When aqueous [Ru(C2O4)2(OH)(H2O)]²⁻ (octahedral, doublet, ligand bound by 4 carboxyl O; ligand, in any protonation state: oxalate) is calculated with ωB97M-V/SMD//B3LYP-D4 with no outer waters, the lowest Wiberg bond index (WBI) among the Ru–carboxyl O bonds is 0.33, the highest Ru–O(carboxyl) Wiberg bond order is 0.41, the Ru–OH Wiberg bond index is 0.67 and the Wiberg bond index between ruthenium and the aqua ligand is 0.27.